Cd3Zn2TeSe4 (space group Imm2, #44) by r²SCAN with spin–orbit coupling (remark: The undoped crystal's own electrons and holes change the coefficient by 10 μV/K or more up to 10¹⁸ per cm³ at 900 K, and the second set's often at heavier doping and lower temperature too. Those values hang on the gap, and on giving electrons and holes the same relaxation time. r2SCAN usually makes a gap too narrow. HSE06 gives these bands a gap of 1.21 eV) => intrinsic carrier density at 600 K 6e+15 cm^-3, intrinsic carrier density at 900 K 1.5e+17 cm^-3
DyCuW2O8 (space group P-1, #2) by r²SCAN with spin–orbit coupling (remark: The undoped crystal's own electrons and holes change the coefficient by 10 μV/K or more up to 10¹⁸ per cm³ at 900 K, and the second set's often at heavier doping and lower temperature too. Those values hang on the gap, and on giving electrons and holes the same relaxation time. r2SCAN usually makes a gap too narrow. In the DFT code and without spin-orbit coupling, HSE06 gives these bands a gap of 2.37 eV) => intrinsic carrier density at 600 K 2.1e+15 cm^-3, intrinsic carrier density at 900 K 2.7e+17 cm^-3
Li5Pt2H9 (space group I4/mcm, #140) by HSE06 with spin–orbit coupling => intrinsic carrier density at 600 K 3.3e+16 cm^-3, intrinsic carrier density at 900 K 7.1e+17 cm^-3
HfTi2Ni4Sb4 (space group I-42m) by HSE06 with spin–orbit coupling => intrinsic carrier density at 600 K 4.4e+16 cm^-3, intrinsic carrier density at 900 K 1.6e+18 cm^-3
Zr2Pt2InSb (space group I-42d, #122) by HSE06 with spin–orbit coupling => intrinsic carrier density at 600 K 2.1e+15 cm^-3, intrinsic carrier density at 900 K 1.8e+17 cm^-3
SrSn2As2 (space group R-3m, #166) by r²SCAN with spin–orbit coupling (remark: The undoped crystal's own electrons and holes change the coefficient by 10 μV/K or more up to 10¹⁹ per cm³ at 300 K, up to 10²⁰ at 600 K and up to 10²⁰ at 900 K, and the second set's often at heavier doping and lower temperature too. Those values, of which some even have their sign reversed, hang on the gap, and on giving electrons and holes the same relaxation time. r2SCAN usually makes a gap too narrow. HSE06 gives these bands a gap of 0.03 eV) => intrinsic carrier density at 300 K 4e+18 cm^-3, intrinsic carrier density at 600 K 2.2e+19 cm^-3, intrinsic carrier density at 900 K 5.3e+19 cm^-3
K5CuSb2 (space group R-3m) by r²SCAN with spin–orbit coupling (remark: The undoped crystal's own electrons and holes change the coefficient by 10 μV/K or more up to 10¹⁸ per cm³ at 900 K, and the second set's often at heavier doping and lower temperature too. Those values hang on the gap, and on giving electrons and holes the same relaxation time. r2SCAN usually makes a gap too narrow. HSE06 gives these bands a gap of 1.34 eV) => intrinsic carrier density at 900 K 4.9e+16 cm^-3
La2MgZnS5 (space group Cmc21, #36) by r²SCAN with spin–orbit coupling => intrinsic carrier density at 900 K 6.5e+15 cm^-3
SmRh3C (space group Pm-3m) by HSE06 => intrinsic carrier density at 300 K 1e+21 cm^-3, intrinsic carrier density at 600 K 1.1e+21 cm^-3, intrinsic carrier density at 900 K 1.1e+21 cm^-3
ScSeS (space group P-1) by r²SCAN with spin–orbit coupling => intrinsic carrier density at 900 K 7.6e+16 cm^-3
SrAg2SnSe2S2 (space group C2) by HSE06 with spin–orbit coupling => intrinsic carrier density at 600 K 4.7e+15 cm^-3, intrinsic carrier density at 900 K 1.3e+17 cm^-3
Sn2TeSe6 (space group C2/m, #12) by r²SCAN with spin–orbit coupling (remark: The undoped crystal's own electrons and holes change the coefficient by 10 μV/K or more up to 10¹⁹ per cm³ at 600 K and up to 10²⁰ at 900 K, and the second set's often at heavier doping and lower temperature too. Those values, of which some even have their sign reversed, hang on the gap, and on giving electrons and holes the same relaxation time. r2SCAN usually makes a gap too narrow. HSE06 gives these bands a gap of 0.58 eV) => intrinsic carrier density at 300 K 4.3e+16 cm^-3, intrinsic carrier density at 600 K 3.1e+18 cm^-3, intrinsic carrier density at 900 K 1.8e+19 cm^-3